Computed values

crystal, symmetry, system, method, remark, result
IrAl, "Pm-3m, #221", "random distribution of Cl on the Ir sublattice, c = 2.8/100 per lattice site, or 6% relative to Ir sites only", DFT (PBEsol), many defects may have changed form on relaxing, shortest Cl–Cl distance 2.63 Å; smallest separation between any chlorine atom and its nearest iridium neighbour 2.41 Å; smallest separation between any chlorine atom and its nearest aluminum neighbour 2.28 Å; shortest Ir–Ir distance 2.88 Å; smallest separation between any iridium atom and its nearest aluminum neighbour 2.45 Å; shortest Al–Al distance 2.74 Å
HfN, "Fm-3m, #225", "random distribution of Cl on the N sublattice, c = 12.0/100 per lattice site, or 24% relative to N sites only", DFT (PBEsol), "the lattice partly rebuilt itself on relaxing; a cell changed shape, which a film might not allow; not fully relaxed", shortest Cl–Cl distance 2.67 Å; smallest separation between any chlorine atom and its nearest nitrogen neighbour 2.74 Å; smallest separation between any chlorine atom and its nearest hafnium neighbour 2.36 Å; shortest N–N distance 2.91 Å; smallest separation between any nitrogen atom and its nearest hafnium neighbour 2.04 Å; shortest Hf–Hf distance 2.71 Å
TaN, "P-6m2, #187", "random distribution of Cl on the N sublattice, c = 5.9/100 per lattice site, or 12% relative to N sites only", DFT (PBEsol), -, shortest Cl–Cl distance 2.78 Å; smallest separation between any chlorine atom and its nearest nitrogen neighbour 2.86 Å; smallest separation between any chlorine atom and its nearest tantalum neighbour 2.30 Å; shortest N–N distance 2.82 Å; smallest separation between any nitrogen atom and its nearest tantalum neighbour 2.11 Å; shortest Ta–Ta distance 2.59 Å
ZrN, Fm-3m, "randomly placed Cl atoms on N sites, 2.9 per 100 lattice sites, or 6% of the N sites", DFT (PBEsol), -, shortest Cl–Cl distance 2.95 Å; smallest separation between any chlorine atom and its nearest nitrogen neighbour 3.08 Å; smallest separation between any chlorine atom and its nearest zirconium neighbour 2.41 Å; shortest N–N distance 3.07 Å; smallest separation between any nitrogen atom and its nearest zirconium neighbour 2.08 Å; shortest Zr–Zr distance 2.89 Å